DFT results

rMS-RPBEl predicts that monoclinic Cu3Ni3Sn2 (Pm, monoclinic) (remark: doubtful: it includes the strain energy of another functional's geometry) has a ΔH_mix relative to Cu3Sn (Pmmn) and Ni3Sn (Pmmn) of 3.310 meV per atom. HSE predicts that the (010) monoclinic Cu2Ni3Sn2 surface (Cm, monoclinic) (9.7 Å thick) (remark: doubtful: it includes the strain energy of another functional's geometry) has a surface energy of 1.14 J m-2. MACE-MPA-0 (machine-learned potential) gives tetragonal Hf4N4Nb (I4/m, tetragonal) an E_form of -1.56 eV/atom. r²SCAN predicts that monoclinic Li2MnO6Te (C2, monoclinic) has an E_form of -1.78 eV/atom.